DFT results

At the DFT-PBEsol level, Ga3Al2P2Sb3 [I-4m2] (fixed Ga3Al2As2Sb3 cell) (remark: doubtful: the gap is so narrow that the bands may be crossed or inverted) shows a computed energy band gap of 0.10 eV.